Computed values

With SevenNet-l3i5 (machine-learned potential), we obtain for hexagonal AuTi4AsN2 (P-6m2) a volume of 13.4 Å3/atom.
Calculations on monoclinic ZnHgMg2Se4 (Cm) with MACE-MPA-0 (machine-learned potential) yield a volume of 27.2 Å3/atom.
With DFT-PBEsol, we obtain for tetragonal InSrP (P4/nmm) a volume of 27.9 Å3/atom.
With PET-OMAD-S (machine-learned potential), we obtain for CdHg2Zn2Te5 (I-4m2) a volume of 31.8 Å3/atom.
Calculations on trigonal MgCaTeSO8 (P3m1) with MACE-MPA-0+D3(BJ) (machine-learned potential) yield a volume of 14.2 Å3/atom.
With SevenNet-l3i5 (machine-learned potential), we obtain for monoclinic Zn3Fe3Sc6BC2 (C2/m) a volume of 15.7 Å3/atom.
Calculations on rhombohedral Sc2In3La3O12 (R3) with SevenNet-l3i5 (machine-learned potential) yield a volume of 15.0 Å3/atom.
Calculations on monoclinic Al4CuIrSc2 (Pm) with DFT-r2SCAN yield a volume of 16.7 Å3/atom.